Calculated properties

Q: What does PBEsol ΔSCF on r²SCAN+rVV10 geometries give for a C atom (bonded to O and 2 C; one of 2 alike) of intact adsorbed acetylacetone (enol) on a-HfO$_{2}$ with OH coverage of 6.7 nm⁻² (surface coverage 0.84 nm⁻²) (remark: not checked against measurements; one small patch, and a learned potential made the glass; less sure, as electrons probably drifted into a level that the hole pulls down)?
A: The core-level C 1s binding-energy shift relative to C bonded to O and 2 C in gaseous Hacac, C-O 1.25 Å, C-C 1.43 to 1.50 Å is -0.73 eV.

Task: estimate the r²SCAN ΔSCF on r²SCAN+rVV10 geometries result for a C atom (bonded to 3 H and Si; one of 3 alike) of intact adsorbed SiMe3(OMe) on bare anatase TiO2(101) (coverage 0.86 per nm²) (remark: not checked against measurements).
Answer: core-level C 1s binding-energy shift relative to C bonded to 3 H and Si in gaseous SiMe3(OMe) 0.22 eV, initial-state part of the C 1s shift (relative to C bonded to 3 H and Si in gaseous SiMe3(OMe)) 1.10 eV and final-state (screening) part of the C 1s shift (relative to C bonded to 3 H and Si in gaseous SiMe3(OMe)) -0.88 eV